Calculated properties

At the GGA-PBEsol level, Au substituting for Al in Co2AlSi2 (P-3m1) (1 in 6) shows a density of states within about 0.4 eV of the Fermi energy of 0.397 states/eV per atom.
At the LDA level, a Sb substitutional on Si (Sb_Si) in Ir₂AuSi₂ (I4/mmm, no. 139) (on 1 of 18 sublattice sites) shows a density of states within about 0.4 eV of the Fermi energy of 0.203 states/eV per atom.
At the TM level, MgCu₃S₂Te₂ (C2, no. 5) shows a density of states within about 0.4 eV of the Fermi energy of 0.515 states/eV per atom.
According to HSE, a neutral W-site vacancy (V_W) (next to 2 Ge and 8 Si) in W₃MoGeSi₇ (Imm2, no. 44) (periodic cell with 36 atoms) has a density of states within about 0.4 eV of the Fermi energy of 0.080 states/eV per atom.